Computed values

At the MACE-MPA-0 (machine-learned potential) level, lanthanum niobium zirconium oxide (La4NbZrO10) (space group Amm2, orthorhombic) (remark: without LO-TO splitting) shows a top zone-centre optical mode of 596 cm⁻¹.
At the PET-OMAD-S (machine-learned potential) level, calcium tin sulfide (CaSn2S3) (space group I4/mmm, tetragonal) (remark: without LO-TO splitting) shows a top zone-centre optical mode of 224 cm⁻¹.
According to hybrid DFT (HSE06), NaCd4Bi3 (space group P4/mmm) has an electronic DOS in a window of about ±0.2 eV centered on the Fermi energy of 0.123 states/eV per atom.
At the DFT (PBEsol) level, Cu2CdSnS2Se2 (space group C2) shows an energy relative to the ordered Fmm2 structure of 1.845 meV atom⁻¹.
According to hybrid DFT (HSE06), Sc2SiSe (space group R-3m) (on the lattice of Sc2SiS) has an electronic DOS in a window of about ±0.2 eV centered on the Fermi energy of 0.154 states/eV per atom and a mean magnitude of the group velocity on the Fermi surface of 6.989 10⁵ m/s.
At the PET-OMat-S (machine-learned potential) level, the Pt-Ag-Cu-Al compound PtAgCu2Al6 (space group P3m1, trigonal) (remark: without LO-TO splitting) shows a top zone-centre optical mode of 346 cm⁻¹.
At the PBEsol+SOC level, gadolinium indium oxide (Gd3In5O12) (space group Ia-3d, cubic) shows a net magnetization of 1.04 μ_B/atom.
At the TPSSh level, sodium lithium zinc telluride (NaLiZnTe2) (space group P3m1, trigonal) shows a computed E_gap of 1.66 eV.
According to MS2, lead aluminum bismuth oxide (Pb2AlBiO6) (space group I4/m, tetragonal) has a hole effective mass mh* harmonically averaged over directions of 0.796 m_e.
At the PET-OMat-S (machine-learned potential) level, yttrium palladium antimonide (YPd2Sb) (space group P6_3/mmc, hexagonal) (remark: without LO-TO splitting) shows a top zone-centre optical mode of 158 cm⁻¹.
According to DFT (PBEsol), Pd6AuCu2Sn3 (space group Pmmm) (-1.5% biaxial strain in the (010) plane) has a lowest zone-centre optic mode frequency (negative when imaginary) of 58.29 cm⁻¹.
According to hybrid DFT (HSE06), Mn3HgSe3Te (space group P3m1, trigonal) (spins alternating (11-20) planes) has a maximum spin magnetic moment on a single atom of 4.479 μB.